Q: What does DFT (r2SCAN) give for a thin (010)-oriented layer of TiRh₂ (about 12 Å thick, with Mn for the outermost Ti)?
A: The electronic DOS in a window of about ±0.2 eV centered on the Fermi energy is 1.051 states/eV per atom, the spin polarization near the Fermi level is 4.35 % and the max. atomic spin moment ms is 4.058 μ_B.

Task: estimate the r2SCAN+SOC result for the (110) face of Zr₅Ti₄Ir₄ in #87 (22.4 Å film).
Answer: electronic DOS in a window of about ±0.2 eV centered on the Fermi energy 0.880 states/eV per atom

Q: What does DFT (r2SCAN) give for the (0001) face of MgCu₂Zn₄ in #166 (12.4 Å film)?
A: The electronic DOS in a window of about ±0.2 eV centered on the Fermi energy is 0.291 states/eV per atom.

Q: What does DFT-PBEsol give for the (001) surface of NiAu2Sn4 in C2/m (11.5 Å film)?
A: The electronic DOS in a window of about ±0.2 eV centered on the Fermi energy is 0.428 states/eV per atom.